According to DFT-r2SCAN, RuTaSc [#63] has an absorption cross section per particle volume (C<sub>abs</sub>/V) for a small sphere immersed in water, 400 to 700 nm of 12 μm²/μm³ and an absorption cross section per particle volume (C<sub>abs</sub>/V) for a small sphere immersed in water, 700 to 1350 nm of 4.4 μm²/μm³.
According to DFT-r2SCAN, In<sub>5</sub>CuY<sub>3</sub> [#189] has an absorption cross section per particle volume (C<sub>abs</sub>/V) for a small sphere immersed in water, 400 to 700 nm of 13 μm²/μm³ and an absorption cross section per particle volume (C<sub>abs</sub>/V) for a small sphere immersed in water, 700 to 1350 nm of 5.7 μm²/μm³.
According to DFT-r2SCAN, Fe [#227] has an absorption cross section per particle volume (C<sub>abs</sub>/V) for a small sphere immersed in water, 400 to 700 nm of 15 μm²/μm³ and an absorption cross section per particle volume (C<sub>abs</sub>/V) for a small sphere immersed in water, 700 to 1350 nm of 4.7 μm²/μm³.
At the DFT-r2SCAN level, RuCoLaGe<sub>2</sub> [#119] shows an absorption cross section per particle volume (C<sub>abs</sub>/V) for a small sphere immersed in water, 400 to 700 nm of 16 μm²/μm³ and an absorption cross section per particle volume (C<sub>abs</sub>/V) for a small sphere immersed in water, 700 to 1350 nm of 7.2 μm²/μm³.
According to DFT-r2SCAN, MoV<sub>8</sub>Ta<sub>3</sub> [#156] has an absorption cross section per particle volume (C<sub>abs</sub>/V) for a small sphere immersed in water, 400 to 700 nm of 9.2 μm²/μm³ and an absorption cross section per particle volume (C<sub>abs</sub>/V) for a small sphere immersed in water, 700 to 1350 nm of 2.8 μm²/μm³.
According to r2SCAN+rVV10, Bi<sub>4</sub>Au<sub>3</sub>PdSr<sub>2</sub> [#115] has an absorption cross section per particle volume (C<sub>abs</sub>/V) for a small sphere immersed in water, 400 to 700 nm of 17 μm²/μm³ and an absorption cross section per particle volume (C<sub>abs</sub>/V) for a small sphere immersed in water, 700 to 1350 nm of 6.6 μm²/μm³.
According to DFT-r2SCAN, Sc6Cu7Zn16 [Fm-3m] has an absorption cross section per particle volume (C<sub>abs</sub>/V) for a small sphere immersed in water, 400 to 700 nm of 22 μm²/μm³ and an absorption cross section per particle volume (C<sub>abs</sub>/V) for a small sphere immersed in water, 700 to 1350 nm of 3.8 μm²/μm³.
According to r2SCAN+rVV10, Au<sub>2</sub>Sr<sub>2</sub>Sb [#12] has an absorption cross section per particle volume (C<sub>abs</sub>/V) for a small sphere immersed in water, 400 to 700 nm of 17 μm²/μm³ and an absorption cross section per particle volume (C<sub>abs</sub>/V) for a small sphere immersed in water, 700 to 1350 nm of 5.0 μm²/μm³.
At the DFT-r2SCAN level, SrSi [Cmcm] shows an absorption cross section per particle volume (C<sub>abs</sub>/V) for a small sphere immersed in water, 400 to 700 nm of 9.8 μm²/μm³ and an absorption cross section per particle volume (C<sub>abs</sub>/V) for a small sphere immersed in water, 700 to 1350 nm of 6.9 μm²/μm³.
At the DFT-r2SCAN level, Ga<sub>9</sub>Ir<sub>2</sub>Sr [#191] shows an absorption cross section per particle volume (C<sub>abs</sub>/V) for a small sphere immersed in water, 400 to 700 nm of 9.3 μm²/μm³ and an absorption cross section per particle volume (C<sub>abs</sub>/V) for a small sphere immersed in water, 700 to 1350 nm of 2.4 μm²/μm³.
According to DFT-r2SCAN, Pt<sub>2</sub>PdLa [#123] has an absorption cross section per particle volume (C<sub>abs</sub>/V) for a small sphere immersed in water, 400 to 700 nm of 10 μm²/μm³ and an absorption cross section per particle volume (C<sub>abs</sub>/V) for a small sphere immersed in water, 700 to 1350 nm of 5.6 μm²/μm³.
At the DFT-r2SCAN level, AuLaH [#129] shows an absorption cross section per particle volume (C<sub>abs</sub>/V) for a small sphere immersed in water, 400 to 700 nm of 17 μm²/μm³ and an absorption cross section per particle volume (C<sub>abs</sub>/V) for a small sphere immersed in water, 700 to 1350 nm of 9.2 μm²/μm³.
According to DFT-r2SCAN, Sr2Ga3Al [P-6m2] has an absorption cross section per particle volume (C<sub>abs</sub>/V) for a small sphere immersed in water, 400 to 700 nm of 16 μm²/μm³ and an absorption cross section per particle volume (C<sub>abs</sub>/V) for a small sphere immersed in water, 700 to 1350 nm of 5.2 μm²/μm³.
At the r2SCAN+rVV10 level, BaCuBi [P-6m2] shows an absorption cross section per particle volume (C<sub>abs</sub>/V) for a small sphere immersed in water, 400 to 700 nm of 13 μm²/μm³ and an absorption cross section per particle volume (C<sub>abs</sub>/V) for a small sphere immersed in water, 700 to 1350 nm of 1.4 μm²/μm³.
At the DFT-r2SCAN level, Ba2YZn6 [P6/mmm] shows an absorption cross section per particle volume (C<sub>abs</sub>/V) for a small sphere immersed in water, 400 to 700 nm of 32 μm²/μm³ and an absorption cross section per particle volume (C<sub>abs</sub>/V) for a small sphere immersed in water, 700 to 1350 nm of 5.1 μm²/μm³.
At the DFT-r2SCAN level, RuCoMnTa [#216] shows an absorption cross section per particle volume (C<sub>abs</sub>/V) for a small sphere immersed in water, 400 to 700 nm of 7.1 μm²/μm³ and an absorption cross section per particle volume (C<sub>abs</sub>/V) for a small sphere immersed in water, 700 to 1350 nm of 3.8 μm²/μm³.
According to DFT-r2SCAN, LaFeNi4 [P-6m2] has an absorption cross section per particle volume (C<sub>abs</sub>/V) for a small sphere immersed in water, 400 to 700 nm of 15 μm²/μm³ and an absorption cross section per particle volume (C<sub>abs</sub>/V) for a small sphere immersed in water, 700 to 1350 nm of 3.6 μm²/μm³.
At the DFT-r2SCAN level, Cu7Ag [P-1] shows an absorption cross section per particle volume (C<sub>abs</sub>/V) for a small sphere immersed in water, 400 to 700 nm of 29 μm²/μm³ and an absorption cross section per particle volume (C<sub>abs</sub>/V) for a small sphere immersed in water, 700 to 1350 nm of 1.0 μm²/μm³.
According to DFT-r2SCAN, Au<sub>6</sub>PdBa<sub>2</sub>Si [#166] has an absorption cross section per particle volume (C<sub>abs</sub>/V) for a small sphere immersed in water, 400 to 700 nm of 24 μm²/μm³ and an absorption cross section per particle volume (C<sub>abs</sub>/V) for a small sphere immersed in water, 700 to 1350 nm of 7.3 μm²/μm³.
At the DFT-r2SCAN level, Pd<sub>2</sub>IrCr [#123] shows an absorption cross section per particle volume (C<sub>abs</sub>/V) for a small sphere immersed in water, 400 to 700 nm of 14 μm²/μm³ and an absorption cross section per particle volume (C<sub>abs</sub>/V) for a small sphere immersed in water, 700 to 1350 nm of 2.7 μm²/μm³.
According to DFT-r2SCAN, Be<sub>13</sub>Th [#226] has an absorption cross section per particle volume (C<sub>abs</sub>/V) for a small sphere immersed in water, 400 to 700 nm of 12 μm²/μm³ and an absorption cross section per particle volume (C<sub>abs</sub>/V) for a small sphere immersed in water, 700 to 1350 nm of 7.0 μm²/μm³.
According to DFT-r2SCAN, Zr<sub>2</sub>HfYN<sub>4</sub> [#160] has an absorption cross section per particle volume (C<sub>abs</sub>/V) for a small sphere immersed in water, 400 to 700 nm of 60 μm²/μm³ and an absorption cross section per particle volume (C<sub>abs</sub>/V) for a small sphere immersed in water, 700 to 1350 nm of 1.5 μm²/μm³.
According to DFT-r2SCAN, Mg3PtBi [P21/m] has an absorption cross section per particle volume (C<sub>abs</sub>/V) for a small sphere immersed in water, 400 to 700 nm of 12 μm²/μm³ and an absorption cross section per particle volume (C<sub>abs</sub>/V) for a small sphere immersed in water, 700 to 1350 nm of 5.0 μm²/μm³.
According to DFT-r2SCAN, Pt<sub>2</sub>IrRh [#160] has an absorption cross section per particle volume (C<sub>abs</sub>/V) for a small sphere immersed in water, 400 to 700 nm of 8.2 μm²/μm³ and an absorption cross section per particle volume (C<sub>abs</sub>/V) for a small sphere immersed in water, 700 to 1350 nm of 1.5 μm²/μm³.
At the DFT-r2SCAN level, AlZn<sub>2</sub>AuSr [#44] shows an absorption cross section per particle volume (C<sub>abs</sub>/V) for a small sphere immersed in water, 400 to 700 nm of 21 μm²/μm³ and an absorption cross section per particle volume (C<sub>abs</sub>/V) for a small sphere immersed in water, 700 to 1350 nm of 4.3 μm²/μm³.
At the DFT-r2SCAN level, IrCa<sub>2</sub>BaO<sub>5</sub> [#71] shows an absorption cross section per particle volume (C<sub>abs</sub>/V) for a small sphere immersed in water, 400 to 700 nm of 3.2 μm²/μm³ and an absorption cross section per particle volume (C<sub>abs</sub>/V) for a small sphere immersed in water, 700 to 1350 nm of 17 μm²/μm³.
At the DFT-r2SCAN level, Sc4AuC3 [P63/mmc] shows an absorption cross section per particle volume (C<sub>abs</sub>/V) for a small sphere immersed in water, 400 to 700 nm of 21 μm²/μm³ and an absorption cross section per particle volume (C<sub>abs</sub>/V) for a small sphere immersed in water, 700 to 1350 nm of 3.6 μm²/μm³.
According to DFT-r2SCAN, Zn<sub>5</sub>Nb<sub>4</sub> [#139] has an absorption cross section per particle volume (C<sub>abs</sub>/V) for a small sphere immersed in water, 400 to 700 nm of 12 μm²/μm³ and an absorption cross section per particle volume (C<sub>abs</sub>/V) for a small sphere immersed in water, 700 to 1350 nm of 5.2 μm²/μm³.
According to r2SCAN+rVV10, K2TlTe2 [Ibam] has an absorption cross section per particle volume (C<sub>abs</sub>/V) for a small sphere immersed in water, 400 to 700 nm of 12 μm²/μm³ and an absorption cross section per particle volume (C<sub>abs</sub>/V) for a small sphere immersed in water, 700 to 1350 nm of 3.0 μm²/μm³.
At the DFT-r2SCAN level, Ni<sub>7</sub>Cr [#225] shows an absorption cross section per particle volume (C<sub>abs</sub>/V) for a small sphere immersed in water, 400 to 700 nm of 16 μm²/μm³ and an absorption cross section per particle volume (C<sub>abs</sub>/V) for a small sphere immersed in water, 700 to 1350 nm of 3.4 μm²/μm³.
According to DFT-r2SCAN, LaCuIn2 [I4/mmm] has an absorption cross section per particle volume (C<sub>abs</sub>/V) for a small sphere immersed in water, 400 to 700 nm of 20 μm²/μm³ and an absorption cross section per particle volume (C<sub>abs</sub>/V) for a small sphere immersed in water, 700 to 1350 nm of 3.3 μm²/μm³.
At the DFT-r2SCAN level, CuAg8 [Immm] shows an absorption cross section per particle volume (C<sub>abs</sub>/V) for a small sphere immersed in water, 400 to 700 nm of 50 μm²/μm³ and an absorption cross section per particle volume (C<sub>abs</sub>/V) for a small sphere immersed in water, 700 to 1350 nm of 0.40 μm²/μm³.